SevenNet-l3i5 (machine-learned potential) predicts that the C_N defect (site 6 of 8) in GeSi5N8 in Pm (sublattice concentration 1/16) has an energy of substitution of 3.53 eV.
PET-OMAD-S (machine-learned potential) gives the Al_Hg defect (site 2 of 3) in HgS in P63mc (sublattice concentration 1/18) an energy of substitution of -2.03 eV.
rev-vdW-DF2 gives the Fe_V defect in MoVS4 in P-6m2 (sublattice concentration 1/4) an energy of substitution of 1.05 eV.
DFT-PBE predicts that the B_Ge defect (site 3 of 5) in SiGe5N8 in Pm (sublattice concentration 1/10) (remark: doubtful: it includes the strain energy of another functional's geometry) has an energy of substitution of 0.18 eV.
DFT-PBE gives the S_N defect (next to 3 Ge) in Ge3Si3N8 in P-6 (sublattice concentration 1/16) (remark: doubtful: it includes the strain energy of another functional's geometry) an energy of substitution of 3.30 eV.
PET-MAD-S 1.6 (machine-learned potential) predicts that Li substituting for Ga in Ga2Al3 in C2/m (1 in 16) has an energy of substitution of -0.71 eV.
PET-OMat-S (machine-learned potential) gives Se substituting for S in AgCuS in Pnma (1 in 8) an energy of substitution of 0.16 eV.
DFT-PBEsol gives the N_C defect in CaC2-II (sublattice concentration 1/16) an energy of substitution of -1.79 eV.
r²SCAN+D3(BJ) gives N substituting for O (4-fold site) in hexagonal La2O3 in P-3m1 (1 in 18) (remark: doubtful: it includes the strain energy of another functional's geometry) an energy of substitution of 5.94 eV.
WC predicts that Hg substituting for Al in RhCuAl2 in P4/mmm (1 in 16) (remark: doubtful: it includes the strain energy of another functional's geometry) has an energy of substitution of 0.70 eV.
PET-OMat-S (machine-learned potential) predicts that Sb substituting for Ge in rhombohedral CsGeBr3 in R3m (1 in 7) has an energy of substitution of 0.90 eV.
r²SCAN+D3(BJ) predicts that the Ti_Y defect in YSc2In2N5 in R3m (sublattice concentration 1/4) has an energy of substitution of 0.87 eV.
PET-OMAD-S (machine-learned potential) predicts that the P_As defect (7-fold site) in ZrAs2 in Pnma (sublattice concentration 1/16) has an energy of substitution of -0.13 eV.
PET-OMAD-S+D3(BJ) (machine-learned potential) predicts that the P_Se defect (site 2 of 2) in 3R-GaSe (sublattice concentration 1/14) has an energy of substitution of 1.09 eV.
DFT-PBEsol gives the O_As defect (site 4 of 4) in Al3BAs4 in P3m1 (sublattice concentration 1/16) (remark: doubtful) an energy of substitution of -2.06 eV.
DFT (LDA) predicts that the N_P defect (site 2 of 2) in Ga5P2As3 in R3m (sublattice concentration 1/8) (remark: doubtful: it includes the strain energy of another functional's geometry) has an energy of substitution of 0.94 eV.
DFT-PBE gives the C_P defect in Ga2NP in R3m (sublattice concentration 1/7) (remark: doubtful: it includes the strain energy of another functional's geometry) an energy of substitution of 1.35 eV.
DFT-PBE gives a vanadium-on-rhenium substitution (next to 3 As, 3 Re and 3 S) in Re4As6S3 in R3m (sublattice concentration 1/8) (remark: doubtful: it includes the strain energy of another functional's geometry) an energy of substitution of -0.21 eV.
DFT-PBE gives Zn substituting for Hg (site 2 of 2) in Cd2HgS3 in P3m1 (1 in 6) (remark: doubtful: it includes the strain energy of another functional's geometry) an energy of substitution of -1.33 eV.
DFT (LDA) gives the Sb_Si defect (site 2 of 4) in TiSi4C5 in R3m (sublattice concentration 1/16) (remark: doubtful: it includes the strain energy of another functional's geometry) an energy of substitution of 3.47 eV.
optB86b-vdW gives the Cl_Se defect in MoSSe in P-6m2 (sublattice concentration 1/8) (remark: doubtful: it includes the strain energy of another functional's geometry) an energy of substitution of 0.42 eV.
DFT-r2SCAN predicts that Sb substituting for P (3-fold site) in MoNiP in P-62m (1 in 9) (remark: doubtful: it includes the strain energy of another functional's geometry) has an energy of substitution of 3.00 eV.
vdW-DF-cx gives Pb substituting for Ga (site 1 of 2) in InGa2Al3As6 in Pm (1 in 4) (remark: doubtful: it includes the strain energy of another functional's geometry) an energy of substitution of 1.58 eV.
RPBE predicts that the Zn_W defect in bcc W (sublattice concentration 1/32) (remark: doubtful: it includes the strain energy of another functional's geometry) has an energy of substitution of 1.15 eV.